With r²SCAN, we obtain for ScRh2Ga (P4/mmm) a Sc 3d projected DOS at the Fermi level (states/eV per Sc atom) of 0.078, a Rh 4d projected DOS at the Fermi level (states/eV per Rh atom) of 0.12, a Ga 4s projected DOS at the Fermi level (states/eV per Ga atom) of 0.041 and a Ga 4p projected DOS at the Fermi level (states/eV per Ga atom) of 0.13. With r²SCAN, we obtain for ordered Hf0.5Ti0.5Ir (Cmcm) a Hf 5d projected DOS at the Fermi level (states/eV per Hf atom) of 0.55, a Ti 3d projected DOS at the Fermi level (states/eV per Ti atom) of 0.88 and an Ir 5d projected DOS at the Fermi level (states/eV per Ir atom) of 0.31. Calculations on Ti4FeRu (Amm2) with r²SCAN yield a Ti 3d projected DOS at the Fermi level (states/eV per Ti atom) of 0.78, a Fe 3d projected DOS at the Fermi level (states/eV per Fe atom) of 0.37 and a Ru 4d projected DOS at the Fermi level (states/eV per Ru atom) of 0.18. Calculations on Ce2W2N5H (Amm2) with r²SCAN yield a Ce 5d projected DOS at the Fermi level (states/eV per Ce atom) of 0.13, a Ce 4f projected DOS at the Fermi level (states/eV per Ce atom) of 2.11, a W 5d projected DOS at the Fermi level (states/eV per W atom) of 0.54, a N 2p projected DOS at the Fermi level (states/eV per N atom) of 0.10 and a H 1s projected DOS at the Fermi level (states/eV per H atom) of 0.011. With r²SCAN, we obtain for Hf2CoRu5B2 (P4/mbm) a Hf 5d projected DOS at the Fermi level (states/eV per Hf atom) of 0.21, a Co 3d projected DOS at the Fermi level (states/eV per Co atom) of 0.38, a Ru 4d projected DOS at the Fermi level (states/eV per Ru atom) of 0.53 and a B 2p projected DOS at the Fermi level (states/eV per B atom) of 0.075. Calculations on EuPdPtAl2 (P4/nmm) with r²SCAN yield a Eu 5d projected DOS at the Fermi level (states/eV per Eu atom) of 0.70, a Eu 4f projected DOS at the Fermi level (states/eV per Eu atom) of 0.84, a Pd 4d projected DOS at the Fermi level (states/eV per Pd atom) of 0.26, a Pt 5d projected DOS at the Fermi level (states/eV per Pt atom) of 0.24 and an Al 3p projected DOS at the Fermi level (states/eV per Al atom) of 0.56. With r²SCAN, we obtain for Mg4Pd7Ga6 (Im-3m) a Pd 4d projected DOS at the Fermi level (states/eV per Pd atom) of 0.17, a Ga 4s projected DOS at the Fermi level (states/eV per Ga atom) of 0.10 and a Ga 4p projected DOS at the Fermi level (states/eV per Ga atom) of 0.48. With r²SCAN, we obtain for La2RhAgGa (P2_1/m) a La 5d projected DOS at the Fermi level (states/eV per La atom) of 0.93, a La 4f projected DOS at the Fermi level (states/eV per La atom) of 0.10, a Rh 4d projected DOS at the Fermi level (states/eV per Rh atom) of 0.33, an Ag 4d projected DOS at the Fermi level (states/eV per Ag atom) of 0.059, a Ga 4s projected DOS at the Fermi level (states/eV per Ga atom) of 0.043 and a Ga 4p projected DOS at the Fermi level (states/eV per Ga atom) of 0.75.